First-principles data

underdense amorphous InGaZnO4 of density 5.53 g/cm³, O atom (bonded to 2 In and 2 Zn; 3.48 Å from the defect) at interstitial H (charge -1; as H on metal; nearest metals In at 1.8 Å, In at 2.0 Å, In at 3.3 Å, Zn at 3.4 Å and Ga at 3.4 Å) by r²SCAN (remark: not checked against measurements; a learned potential made the glass; usually not the lowest form at this charge; without the cell's charged background, about 0.2 eV higher per unit of positive charge; with the core hole its sign may differ) → initial-state chemical shift of the O 1s binding energy from its mean in the defect-free film -0.19 eV, initial-state O 1s core-level binding energy shift relative to the same atom in the defect-free structure -0.14 eV